compound; symmetry; case; experimental value; functional; remark; result
Hg2SSe; P4/mmm; -; -; rVV10; -; "D_calc 8.922 g/cm3; mean nearest-neighbour distance 2.876 Å; lattice parameter a 4.067 Å; c-axis length 5.764 Å; minimum nearest-neighbour distance for Hg 2.876 Å"
SnSrTi2O6 (tin strontium titanium oxide); P4mm; -; -; DFT-PBE; -; "D_calc 4.930 g/cm3; mean nearest-neighbour distance 1.993 Å; lattice parameter a 3.832 Å; c-axis length 9.128 Å; average Sn-site bond length (12 nearest neighbors) 2.868 Å"
Ca-Cd compound Ca3Cd; Fm-3m; -; -; DFT-PBE; -; "D_calc 2.902 g/cm3; mean nearest-neighbour distance 3.510 Å; lattice parameter a 8.105 Å; average Cd-site bond length (8 nearest neighbors) 3.510 Å"
zinc telluride (ZnTe); Cmcm; -; ZnTe (F-43m): density = 5.64 g/cm³ (300 K); DFT-PBEsol; -; "D_calc 6.997 g/cm3; mean nearest-neighbour distance 2.838 Å; lattice parameter a 3.991 Å; cell length b 6.949 Å; c-axis length 6.604 Å; average Zn-site bond length (8 nearest neighbors) 2.955 Å"
LiNa2CuTe2; P-6m2; -; -; DFT-PBEsol; -; "D_calc 4.333 g/cm3; mean nearest-neighbour distance 2.821 Å; lattice parameter a 4.476 Å; c-axis length 8.211 Å; average Te-site bond length (3 nearest neighbors) 2.584 Å"
SnHfSrBaO6; F-43m; -; -; DFT-PBEsol; -; "D_calc 7.386 g/cm3; mean nearest-neighbour distance 2.225 Å; lattice parameter a 8.222 Å; average Hf-site bond length (6 nearest neighbors) 2.054 Å"
KTlO2; Fd-3m; -; -; DFT-PBEsol; -; "D_calc 4.151 g/cm3; mean nearest-neighbour distance 2.551 Å; lattice parameter a 9.588 Å; average Tl-site bond length (4 nearest neighbors) 2.076 Å"
V6GaGe (vanadium gallium germanide); Pm-3; +1% biaxial strain in the (001) plane; -; DFT-PBEsol; -; "D_calc 6.988 g/cm3; mean nearest-neighbour distance 2.396 Å; minimum first-shell coordination distance d_min of Ga 2.640 Å; longest Ga bond length in the first coordination shell 2.665 Å; lattice strain Δd/d0 of the (001) planes -1.382 %"
HfZr2TaN4 (hafnium zirconium tantalum nitride); P3m1; -; -; DFT-PBE; -; "D_calc 10.69 g/cm3; mean nearest-neighbour distance 2.250 Å; lattice parameter a 3.118 Å; c-axis length 22.05 Å; average Zr-site bond length (6 nearest neighbors) 2.286 Å"
C14 Laves phase TiFe2; P63/mmc; -; a = 4.78, c = 7.806 Å (hexagonal); DFT-PBE; -; "D_calc 6.931 g/cm3; mean nearest-neighbour distance 2.500 Å; lattice parameter a 4.769 Å; c-axis length 7.761 Å; average Ti-site bond length (16 nearest neighbors) 2.822 Å"
MoSnTe4; P3m1; -; -; rev-vdW-DF2; -; "D_calc 7.098 g/cm3; mean nearest-neighbour distance 2.884 Å; lattice parameter a 3.743 Å; c-axis length 13.98 Å; average Mo-site bond length (6 nearest neighbors) 2.777 Å"
La5Sb3; P63/mcm; -; a = 9.42, c = 6.62 Å (D8_8); DFT-PBE; -; "D_calc 6.663 g/cm3; mean nearest-neighbour distance 3.261 Å; lattice parameter a 9.563 Å; c-axis length 6.669 Å; average Sb-site bond length (11 nearest neighbors) 3.517 Å"
MoSn3S8 (molybdenum tin sulfide); Pm; -; -; rev-vdW-DF2; -; "D_calc 4.423 g/cm3; mean nearest-neighbour distance 2.498 Å; lattice parameter a 6.458 Å; cell length b 3.578 Å; c-axis length 11.51 Å; angle between the a and c axes of the conventional cell 90.84 °"
SrCuGaP2 (strontium copper gallium phosphide); I-4m2; -; -; DFT-PBEsol; -; "D_calc 5.037 g/cm3; mean nearest-neighbour distance 2.581 Å; lattice parameter a 3.827 Å; c-axis length 12.74 Å; average Sr-site bond length (8 nearest neighbors) 3.189 Å"
GeSc2Te4; I-4m2; -; -; DFT-r2SCAN; -; "D_calc 5.465 g/cm3; mean nearest-neighbour distance 2.909 Å; lattice parameter a 5.908 Å; c-axis length 11.72 Å; average Sc-site bond length (6 nearest neighbors) 2.937 Å"
Ru-Al compound Ru2Al3; P63/mmc; -; -; DFT-PBEsol; -; "D_calc 6.139 g/cm3; mean nearest-neighbour distance 2.438 Å; lattice parameter a 3.351 Å; c-axis length 15.75 Å; d_avg (Al site to first-shell neighbours) 2.466 Å"
DyRuSi; Pnma; -; -; DFT-PBE; -; "D_calc 8.995 g/cm3; mean nearest-neighbour distance 2.611 Å; lattice parameter a 7.063 Å; cell length b 4.351 Å; c-axis length 7.007 Å; average Ru-site bond length (4 nearest neighbors) 2.503 Å"
ScZnAlC2 (scandium zinc aluminum carbide); P-4m2; -; -; DFT-PBE; -; "D_calc 3.936 g/cm3; mean nearest-neighbour distance 2.224 Å; lattice parameter a 3.694 Å; c-axis length 4.989 Å; average Al-site bond length (6 nearest neighbors) 2.322 Å"
CdZn3Se4 (cadmium zinc selenide); P-43m; -; -; DFT-PBEsol; -; "D_calc 5.441 g/cm3; mean nearest-neighbour distance 2.475 Å; lattice parameter a 5.755 Å; average Se-site bond length (4 nearest neighbors) 2.494 Å"
Y2GaAl3N6 (yttrium gallium aluminum nitride); Cm; -; -; DFT-PBE; -; "D_calc 4.375 g/cm3; mean nearest-neighbour distance 1.969 Å; lattice parameter a 12.23 Å; cell length b 3.356 Å; c-axis length 7.821 Å; angle between the a and c axes of the conventional cell 102.8 °"
BaPbTi2O6 (barium lead titanium oxide); Fm-3m; -; -; DFT (LDA); -; "D_calc 7.384 g/cm3; mean nearest-neighbour distance 2.123 Å; lattice parameter a 7.843 Å; average Pb-site bond length (12 nearest neighbors) 2.773 Å"
Mg2HgZnS4 (magnesium mercury zinc sulfide); P4mm; -; -; DFT-PBEsol; -; "D_calc 5.112 g/cm3; mean nearest-neighbour distance 2.544 Å; lattice parameter a 3.674 Å; c-axis length 10.65 Å; d_avg (S site to first-shell neighbours) 2.592 Å"
Sr2HfSnO6 (strontium hafnium tin oxide); I4/m; -; -; DFT (LDA); -; "D_calc 7.259 g/cm3; mean nearest-neighbour distance 2.147 Å; lattice parameter a 5.645 Å; c-axis length 8.162 Å; average Sn-site bond length (6 nearest neighbors) 2.043 Å"
MnCo3; Pm-3m; -; -; DFT (LDA); doubtful; "D_calc 9.971 g/cm3; mean nearest-neighbour distance 2.390 Å; lattice parameter a 3.379 Å; average Co-site bond length (12 nearest neighbors) 2.390 Å"
Os6GeAs; R-3m; -; -; DFT-PBEsol; -; "D_calc 18.48 g/cm3; mean nearest-neighbour distance 2.519 Å; lattice parameter a 4.299 Å; c-axis length 21.71 Å; d_avg (Os site to first-shell neighbours) 2.775 Å"
Al3ScN4 (aluminum scandium nitride); P-43m; +0.8% uniaxial strain along [110]; -; DFT-PBE; -; "D_calc 3.237 g/cm3; mean nearest-neighbour distance 1.948 Å; minimum first-shell coordination distance d_min of N 1.931 Å; longest N bond length in the first coordination shell 2.065 Å; average transverse strain -0.231 %"
Ni2Sc2N3I3; P-6m2; -; -; DFT-PBE; -; "D_calc 5.446 g/cm3; mean nearest-neighbour distance 2.305 Å; lattice parameter a 3.848 Å; c-axis length 14.98 Å; d_avg (I site to first-shell neighbours) 2.757 Å"
AgCuSn; I4mm; -; -; DFT-PBEsol; -; "D_calc 9.347 g/cm3; mean nearest-neighbour distance 2.739 Å; lattice parameter a 3.513 Å; c-axis length 8.355 Å; average Sn-site bond length (14 nearest neighbors) 3.034 Å"
NbTaO4; Pmn21; -; -; DFT-r2SCAN; -; "D_calc 7.908 g/cm3; mean nearest-neighbour distance 1.991 Å; lattice parameter a 2.905 Å; cell length b 9.897 Å; c-axis length 4.935 Å; average Ta-site bond length (6 nearest neighbors) 2.033 Å"
Cd7Si (cadmium silicide); P4/mmm; +0.5% uniaxial strain along [001]; -; DFT-PBEsol; -; "D_calc 8.244 g/cm3; average transverse strain -0.151 %"
Sc2Ge2Te5; P3m1; -; -; rev-vdW-DF2; -; "D_calc 5.604 g/cm3; mean nearest-neighbour distance 2.875 Å"
Ta2W3C2N3; Pm; -; -; DFT (LDA); -; "D_calc 15.93 g/cm3; mean nearest-neighbour distance 2.177 Å; lattice parameter a 5.008 Å; cell length b 2.819 Å; c-axis length 7.652 Å; angle between the a and c axes of the conventional cell 109.1 °"